DFT results

RPBE//rev-vdW-DF2 predicts that the reaction Ta(HF)N* → TaN* + HF* on N-terminated ε-TaN(10-11) (remark: a reactant or product has no intact minimum) has an activation barrier from the adsorbed reactant of 0.26 eV.

RPBE//rev-vdW-DF2 predicts that the reaction BNB* → BN* + B* on Ir(211) has an activation barrier from the adsorbed reactant of 1.19 eV.

r2SCAN+rVV10//rev-vdW-DF2 gives the decomposition of surface-bound CH2CH(C)O to surface-bound CHCH(C)O and hydrogen adatom on Mo(111) (remark: the same calculation in rev-vdW-DF2 missed its lab check) an activation barrier from the adsorbed reactant of 0.70 eV.

rev-vdW-DF2 gives the reaction Al(CH3O)Cl* → Al(CH3O)* + Cl* on Al-terminated Al3Ta(110) (remark: this method missed its lab check; the top lies below the separated reactants or products) an activation barrier from the adsorbed reactant of 0.73 eV.

r2SCAN+rVV10//rev-vdW-DF2 gives CH3OH* → CH2OH* + H* on the Si-terminated C54-TiSi2(111) surface (remark: the same calculation in rev-vdW-DF2 missed its lab check) an activation barrier from the adsorbed reactant of 1.49 eV and an energy of the transition state relative to the gas-phase reactant of 0.93 eV.

rev-vdW-DF2 gives RuO(acac)* → Ru(acac)* + O* on the Ru(10-11) surface (acac: acetylacetonate) (remark: this method missed its lab check) an activation barrier from the adsorbed reactant of 0.38 eV.

rev-vdW-DF2 gives cleavage of SiCl3CH2CHCH2* into CH2CHCH2* and SiCl3* on PtSi(011) terminated by Si (axis convention b < a < c) (remark: this method missed its lab check; a lower path, on which other bonds change too, may exist) an activation barrier from the adsorbed reactant of 1.51 eV and an energy of the transition state relative to the gas-phase reactant of -0.28 eV.

RPBE//rev-vdW-DF2 predicts that hydrogen transfer from adsorbed SiH3OCH(CH2N(CH3)2)(CH3) to the Ni/Si-terminated NiSi(111) surface leaving adsorbed SiH2OCH(CH2N(CH3)2)(CH3) (remark: the saddle has no imaginary mode on a rigid slab; it probably has a faster way to split; DFT didn't follow the whole path; the reactant is unbound in this method, so this means little) has an activation barrier from the adsorbed reactant of 0.69 eV.

r2SCAN+rVV10//rev-vdW-DF2 gives the reaction Cu(cod)* → Cu(cyclo[CCH2CH2CHCHCH2CH2CH])* + H* on Al-terminated θ-CuAl2(001) (cod: 1,5-cyclooctadiene) (remark: the same calculation in rev-vdW-DF2 missed its lab check) an activation barrier from the adsorbed reactant of 1.20 eV.

RPBE//rev-vdW-DF2 gives the elementary step SiCl3I* + * → SiCl3* + I* on NbSi2(10-12) with Si termination (remark: the reactant is unbound in this method, so this means little) an activation barrier from the adsorbed reactant of 0.33 eV.

r2SCAN+rVV10//rev-vdW-DF2 gives the elementary step CHC* + * → C2* + H* on CoSi2(111) with Si termination (remark: the same calculation in rev-vdW-DF2 missed its lab check) an activation barrier from the adsorbed reactant of 1.46 eV.

rev-vdW-DF2 predicts that N loss from TiNCl* to give TiCl* and N* on N/Ti-terminated TiN(100) (remark: this method missed its lab check) has an activation barrier from the adsorbed reactant of 3.24 eV.

RPBE//rev-vdW-DF2 predicts that the elementary step Cu(C2H4)* + * → Cu* + C2H4* on Cu(111) (remark: the top lies below the separated reactants or products) has an activation barrier from the adsorbed reactant of 0.84 eV.

rev-vdW-DF2 gives the reaction Ru(cyclo[CH2CHCHCHCHCH])(CO)3* → Ru(CO)3* + cyclo[CH2CHCHCHCHCH]* on Ru/Si-terminated CsCl-type RuSi(110) (remark: this method missed its lab check; only an estimate, as no saddle converged) an activation barrier from the adsorbed reactant of 0.44 eV.

optB88-vdW//rev-vdW-DF2 gives Al(C2H5)Cl2(a) → Al(C2H5)Cl(a) + Cl(a) on CoAl(110)-Al/Co (remark: the same calculation in rev-vdW-DF2 missed its lab check; the saddle is mainly another motion than the bond's breaking) an activation barrier from the adsorbed reactant of 0.02 eV and an energy of the transition state relative to the gas-phase reactant of -1.86 eV.

optB88-vdW//rev-vdW-DF2 gives the decomposition of surface-bound CNC(CH3)(O)NC to surface-bound CNC(CH3)NC and oxygen adatom on Rh(111) (remark: the same calculation in rev-vdW-DF2 missed its lab check) an activation barrier from the adsorbed reactant of 0.20 eV.

rev-vdW-DF2 predicts that CH3NCH2(a) → CH3NCH(a) + H(a) on RhAl(110)-Al/Rh (remark: this method missed its lab check) has an activation barrier from the adsorbed reactant of 0.24 eV and an energy of the transition state relative to the gas-phase reactant of -1.09 eV.

rev-vdW-DF2 predicts that Ti(C2H4)Cl3* decomposition to TiCl3* + C2H4* on an Al-terminated γ-TiAl(110) slab (remark: this method missed its lab check) has an activation barrier from the adsorbed reactant of 0.61 eV.

rev-vdW-DF2 predicts that the reaction SiCl2OCH(CH2N(CH3)2)(CH3)* → dmap* + SiCl2* on Ni-terminated δ-Ni2Si(100) (axes b < a < c) (dmap: 1-dimethylamino-2-propoxide) (remark: this method missed its lab check; the barrier may be too low, as DFT didn't follow the whole path) has an activation barrier from the adsorbed reactant of 1.16 eV.

r2SCAN+rVV10//rev-vdW-DF2 gives the decomposition of surface-bound AlHCl to surface-bound AlH and chlorine adatom on Co(0001) (remark: the same calculation in rev-vdW-DF2 missed its lab check; the saddle is mainly another motion than the bond's breaking) an activation barrier from the adsorbed reactant of 0.06 eV.

rev-vdW-DF2 gives Mo(NH2)Br* → Mo(NH)Br* + H* on the Mo/N-terminated β-Mo2N(001) surface (remark: this method missed its lab check; the program warned about an electronic state) an activation barrier from the adsorbed reactant of 1.14 eV.

rev-vdW-DF2 predicts that formation of cyclo[C(CH3)CH2CH2CH2CH]* and H* from cyclo[C(CH3)CH2CH2CH2CH2]* on the Al3Sc(111) facet with Al/Sc termination (remark: this method missed its lab check) has an activation barrier from the adsorbed reactant of 0.52 eV.

r2SCAN+rVV10//rev-vdW-DF2 gives the reaction CH3OH* → CH3O* + H* on W(110) (remark: the same calculation in rev-vdW-DF2 missed its lab check) an activation barrier from the adsorbed reactant of 0.31 eV and an energy of the transition state relative to the gas-phase reactant of -0.74 eV.

rev-vdW-DF2 gives CO2* → CO* + O* on the Si-terminated (10-11) surface of hexagonal MoSi2 (remark: this method missed its lab check) an activation barrier from the adsorbed reactant of 0.40 eV and an energy of the transition state relative to the gas-phase reactant of -0.23 eV.